In experiments on BeH2 (phase not stated), the formation enthalpy is -19.3 kJ/mol.
Task: estimate the the RPA on formation and cohesion (on PBE's orbitals) result for body-centered orthorhombic beryllium dihydride.
Answer: RPA cohesive energy 2.74 eV/atom and RPA formation energy -0.11 eV/atom

Q: What does the RPA on formation and cohesion (on PBEsol's orbitals) give for CsSn2Br5 in I4/mcm?
A: The RPA cohesive energy is 2.69 eV/atom.

Task: estimate the the RPA on formation and cohesion (on PBEsol's orbitals) result for Ba3Ti3O6(BO3)2 in P-62m.
Answer: RPA cohesive energy 6.05 eV/atom

Q: What does the RPA on formation and cohesion (on PBEsol's orbitals) give for Ba3Ti2O7 in Fmm2?
A: The RPA cohesive energy is 5.84 eV/atom.

Task: estimate the the RPA on formation and cohesion (on PBEsol's orbitals) result for Ruddlesden-Popper distrontium titanate in I4/mmm, #139.
Answer: RPA cohesive energy 5.70 eV/atom

Q: What does the RPA on formation and cohesion (on PBEsol's orbitals) give for LiYZrO4 in P2/c, #13?
A: The RPA cohesive energy is 6.40 eV/atom.

Task: estimate the the RPA on formation and cohesion (on PBEsol's orbitals) result for β-MgPd3 in Pm-3m.
Answer: RPA cohesive energy 3.49 eV/atom and RPA formation energy -0.49 eV/atom

Q: What does the RPA on formation and cohesion (on PBEsol's orbitals) give for CaYRh2 in P4/mmm, #123?
A: The RPA cohesive energy is 4.65 eV/atom and the RPA formation energy is -0.56 eV/atom.

Q: What does the RPA on formation and cohesion (on PBEsol's orbitals) give for SrZn2N2 in P-3m1, #164?
A: The RPA cohesive energy is 3.04 eV/atom and the RPA formation energy is -0.39 eV/atom.

Q: What does the RPA on formation and cohesion (on PBEsol's orbitals) give for MgOs2Si2 in I4/mmm, #139?
A: The RPA cohesive energy is 5.46 eV/atom and the RPA formation energy is -0.22 eV/atom.

Task: estimate the the RPA on formation and cohesion (on PBEsol's orbitals) result for NaZnBi in P4/nmm, #129.
Answer: RPA cohesive energy 1.81 eV/atom and RPA formation energy -0.28 eV/atom

Q: What does the RPA on formation and cohesion (on PBEsol's orbitals) give for MgCoSi in P4/nmm?
A: The RPA cohesive energy is 3.67 eV/atom.

Task: estimate the the RPA on formation and cohesion (on PBEsol's orbitals) result for Sc2Mg2Ru in I4/mmm.
Answer: RPA cohesive energy 3.61 eV/atom and RPA formation energy -0.32 eV/atom

Experiment gives RbBF4 (Pnma) a formation enthalpy of -1880 kJ/mol.
Task: estimate the the RPA on formation and cohesion (on PBEsol's orbitals) result for RbBF4 in Pnma.
Answer: RPA cohesive energy 4.60 eV/atom and RPA formation energy -3.16 eV/atom